Simulation summary

La2Cd6SiGe [Amm2]
functional: PBEsol
formation energy per atom: -0.38 eV per atom

CoPtNi2Al4 [I4mm]
functional: PBEsol
formation energy per atom: -0.71 eV per atom

PtPd3P [C2/m]
functional: mBEEF
formation energy per atom: -0.43 eV per atom

BaHfP₂ [R3̄m, No. 166]
functional: PET-OMat-S (machine-learned potential)
formation energy per atom: -1.12 eV per atom

Mg2PbHg4Te7 [R3m]
functional: PET-OMat-S (machine-learned potential)
formation energy per atom: -0.36 eV per atom

ordered InAs₀.₅Sb₀.₅ [F4̄3m, No. 216]
functional: MS1
remark: doubtful: it includes the strain energy of another functional's geometry
formation energy per atom: -0.17 eV per atom

zirconium(II) iodide [P3̄m1, No. 164]
functional: RPA@r²SCAN
formation energy per atom: -1.05 eV per atom
observed: ZrI2 (phase not stated): formation enthalpy -259.41 kJ/mol, or -0.89619 eV/atom (298 K)

ZrPtGe₂ [P4/nmm, No. 129]
functional: PBEsol
formation energy per atom: -0.71 eV per atom